Calculated properties

Formula, Symmetry, System, Theory, Remark, Result
gas-phase dissociative ionization e⁻ + BHMeCl → BMeCl + H⁺ + 2 e⁻, -, -, PBE0-D3(BJ)//ωB97X-D3(BJ), not checked against measurements, thermodynamic threshold (T = 0 K) 17.89 eV
bare Ru(0001), -, "reaction Hf(NMe2)4 → C8H23HfN4* + H* (by C-H scission; Hf(NMe2)4 = tetrakis(dimethylamido)hafnium) at a full inhibitor layer of N,N-dimethylaniline (bound by PhNMe2 → C8H10N* + ½ H2; 1.9 per nm²), less one molecule per cell,, 1.57 nm² cell, gas at 10 Pa", transition-state theory on r2SCAN+rVV10, not checked against measurements; with estimated vibrations, Arrhenius activation energy for reaction from the adsorbed state (250 °C) 0.37 eV; log10 of the frequency factor for reaction of the adsorbed molecule in s⁻¹ at 250 °C 13.1; log10 of the rate constant from the adsorbed state in s⁻¹ at 250 °C 9.5; log10 of the reverse rate constant in s⁻¹ at 250 °C 6.4; log10 of the reactive sticking probability at 250 °C 0.0
non-crystalline InGaZnO4, -, "Ga atom (bonded to 5 O; 3.96 Å from the defect) at interstitial H (charge +1; as a hydroxyl; nearest metals In at 2.5 Å, Ga at 2.6 Å, Ga at 2.7 Å, Zn at 2.7 Å and In at 3.0 Å)", HSE06 on r2SCAN geometries, such values missed their lab check; a learned potential made the glass, C_Q(⁷¹Ga) -11.1 MHz
vacant O site near the boundary between a nitrided SiO2 film and the polar faces of the 4H polytype of SiC, -, "depth 5.5 Å in a-SiO2 from interface 1, Si-face 4H-SiC(0001)/nitrided SiO2, site bound to 2 Si", TASK, one site in one model; one charge is only metastable; not converged with the cell's size; the same calculation in HSE06 missed its lab check, "ε(+2/0) − E_VBM, 4H-SiC -0.24 eV; ε(+1/0) − E_VBM, 4H-SiC -1.05 eV"
pristine (010) facet of Pnma NiSi (smallest lattice constant b), -, "surface Ni atom (bonded to 4 Si, and to Br of the adsorbate; 0.2 Å above the adsorbate-free surface's top heavy atom) beside reacted SiBr4 (split into Br3Si (on Ni and Si) and Br (on Si)), coverage 0.89 × 10¹⁴ cm⁻²", r2SCAN on r2SCAN+rVV10 geometries, "the thin slab distorts; the surface is metastable, as it has a lower form; other products may be lower", "Q_Bader of Ni (ground state) -0.40 e; net Bader charge of the core-ionized nickel atom, core-hole charge included -0.02 e"
GaSb, "F-43m, #216", "interstitial Na at the coherent twin boundary on (111), rotation twin, q = +1", PBEsol on r2SCAN geometries, not checked against measurements, "minimum segregation energy over sites in the planar fault, for the side of the polar fault on which the defect has the lower energy, negative if bound to the fault -0.236 eV"
2H-AlN, -, "antisite nitrogen on the aluminum sublattice (N(Al)), Cs-symmetric defect, net charge 0", HSE06 at r2SCAN's lattice, -, mean N–N distance (defect N to 3 neighbours) 1.529 Å
unimolecular decomposition AsOF2⁻ → F⁻ + AsOF in vacuum, -, -, ωB97M-V//ωB97X-D3(BJ), not checked against measurements, ΔE_diss(0 K) 3.18 eV
pristine Ir(111), -, "Br atom (bonded to 2 Ir of the surface; one of 2 alike) of reacted SiBr4 (split into Br2Si (on Ir) and 2 × Br (on Ir)), coverage 0.98 × 10¹⁴ cm⁻²", r2SCAN ΔSCF on r2SCAN+rVV10 geometries, "its lab check passed, but had no case like this; other products may be lower", "Br 3d5/2 core-level binding energy (CLBE, Fermi-level reference, aligned to one measured peak) 68.55 eV"
"unsaturated bond on a Ga atom bonded to three N atoms, close to the interface of Si3N4 on the polar faces of Al0.25Ga0.75N", -, "0.6 Å into the Al0.25Ga0.75N from interface 1, the metal face, (0001), of Al0.25Ga0.75N against Si3N4, total charge 0, reaction: Ga• + H2O → Ga-OH + H", r2SCAN+rVV10 + transition-state theory with a kT/h prefactor, one path at one site in one model; the bonds that change differ from those named; a higher saddle may be missing; the products have a lower arrangement; not checked against measurements, log10 of the ZPE-corrected reverse rate constant in s⁻¹ at 125 °C 3.1; log10 of the ZPE-corrected reverse rate constant in s⁻¹ at 400 °C 7.3
gaseous RuOF4, -, 10 Pa in 100 Pa of N2, ωB97M(2)//PBE0-D3(BJ), not checked against measurements, base-10 logarithm of the equilibrium fraction of formula units that are monomeric at 100 °C 0.0; base-10 logarithm of the equilibrium fraction of formula units that are monomeric at 200 °C 0.0; base-10 logarithm of the equilibrium fraction of formula units that are monomeric at 300 °C 0.0; base-10 logarithm of the equilibrium fraction of formula units that are monomeric at 400 °C 0.0
SiH3 adsorbed on Ru/Si-terminated CsCl-type RuSi(110), -, 0.97 nm² of surface per periodic cell, rev-vdW-DF2, -, "work function for an areal density of 1.0 adsorbates per nm² 5.08 eV; mean net charge per adsorbate from Bader analysis, coverage 1.0 per nm² 0.11 e; work function for an areal density of 2.1 adsorbates per nm² 5.04 eV; mean net charge per adsorbate from Bader analysis, coverage 2.1 per nm² 0.11 e; work function for an areal density of 3.1 adsorbates per nm² 5.04 eV; mean net charge per adsorbate from Bader analysis, coverage 3.1 per nm² 0.10 e"
tetragonal (P42/nmc) HfO2 with Ce on 6.25% of the cation sites, -, "clamped to the polar phase's (111) plane at +2% biaxial strain, in its own lowest orientation, one quasi-random Hf30Ce2O64 cell", r2SCAN+rVV10, "the tetragonal cell is distorted, and is tetragonal only on average", effective number of nearest neighbors of Ce 7.2; average first-shell bond length of Ce 2.288 Å; effective number of nearest neighbors of Hf 6.4; average first-shell bond length of Hf 2.128 Å; effective number of nearest neighbors of O 3.3; average first-shell bond length of O 2.137 Å
wurtzite AlN with P on 4.17% of the anion sites, -, "stress-free, Al48P2N46 cell", r2SCAN+rVV10, -, theoretical density 3.241 g/cm³; effective polar phonon frequency for E ⊥ c 661 cm⁻¹; effective polar optical phonon frequency parallel to the c axis 592 cm⁻¹
the gas-phase dissociative electron attachment e⁻ + MeNHNH2 → NHMe + NH2⁻, -, parent molecule: methylhydrazine, CCSD(T)//ωB97X-D3(BJ), not checked against measurements, thermodynamic threshold (T = 0 K) 1.93 eV
reaction SiCH3* → CH3* + Si* on Si-terminated tetragonal WSi2(112), -, -, r2SCAN+rVV10//rev-vdW-DF2, the same calculation in rev-vdW-DF2 missed its lab check, "ETS − EIS, with the adsorbed reactant as initial state 1.18 eV"